Simulation summary

formula & system & method & remark & infrared intensity gained (per cell, as that of one line of the same height) [km/mol] \\
\hline
α-cristobalite SiO2(101) with 4.9 single silanols per nm² & gain peak (mostly the Si-O stretch of O bonded to Mo and Si) in the infrared difference spectrum (after less before, reacting groups only, field normal to the surface, 20 cm-1 line width) of the step O-H* + Mo(NMe2)4 → O-Mo(NMe2)3* + HNMe2, 1.6 nm² cell & r2SCAN+rVV10 & not checked against measurements; the product may have lower forms & 380 \\
Si(100)-(2×1) with the dangling bond of each dimer atom saturated by H & gain peak (mostly the Si-H stretch of SiH bonded to three Si; the highest in wavenumber of 3 such) in the infrared difference spectrum (after less before, reacting groups only, field normal to the surface, 20 cm-1 line width) of the step Si-H* + Ir(acac)3 → Si-Ir(acac)2* + Hacac, 1.2 nm² cell & r2SCAN+rVV10 & not checked against measurements; the product may have lower forms & 7.1 \\
pristine Mo(110) & gain peak (mostly the scissor of NH2 bonded to two Mo) in the infrared difference spectrum (after less before, reacting groups only, field normal to the surface, 20 cm-1 line width) of the step N2H4 → NH2* + NH2* (N2H4 dissociates at its N-N bond), 1.1 nm² cell & r2SCAN+rVV10 & not checked against measurements; the product may have lower forms & 54 \\
($\bar{1}$11)-oriented monoclinic HfO$_2$ with a bare surface & gain peak (mostly the umbrella of CH3 bonded to Si) in the infrared difference spectrum (after less before, reacting groups only, field normal to the surface, 20 cm-1 line width) of the step SiMe3Cl → SiMe3* + Cl*, 1.3 nm² cell & r2SCAN+rVV10 & not checked against measurements; the product may have lower forms & 18 \\